Simulation summary

Calculations on CO2/OH:4H-SiC(0001), with each top-layer Si bonded to a single OH (molecular adsorption, coverage 1.02 nm⁻²) with HSE06-D3//r2SCAN+rVV10 (remark: not checked against measurements; an idealized termination) yield an adsorption energy (negative if bound) of -0.21 eV. With r2SCAN+rVV10, we obtain for AlH3(NEtMe2) adsorbed on hydroxylated α-Al2O3(0001), with 15.3 bridging OH per nm² (molecular adsorption, coverage 0.73 nm⁻²) (remark: not checked against measurements) an adsorption energy (negative if bound) of -1.15 eV.